crystal, space group, system, method, remark, result
1T-tungsten ditelluride, -, -, LDA, -, D(EF) 0.345 states/eV per atom; average Fermi velocity 3.451 10⁵ m/s
La2BiAlO6, P-6m2, -, MACE-MPA-0 (machine-learned potential), -, volume per atom 16.0 Å³ per atom
ZrTi9Ge6, Amm2, at 3 GPa, PBE, -, density of states N(E) averaged over approximately EF ± 0.4 eV 0.740 states/eV per atom
Li5AgCl6, P-3m1, [1-100] axis strained uniaxially by -3%, PBEsol, -, calculated min. direct gap 3.367 eV
GeSi2N4, P2_1/m, +3% shear deformation between [010] and [100], PBE, -, hole effective mass (harmonic mean over directions) 1.148 m0; ΔE vs. the undeformed cell 2.587 meV atom⁻¹; shearing stress (τ) 2.447 GPa
InGaN2, P3m1, -, SCAN, -, me* 0.08 m0
VWO5, I4mm, on the lattice of HfWO5, PBE, -, average nearest-neighbor distance 1.911 Å; average distance from the V site to its 5 nearest neighbors 1.972 Å
WMoO6, P2_1/m, -, MACE-MPA-0 (machine-learned potential), without LO-TO splitting, top zone-centre optical mode 981 cm-1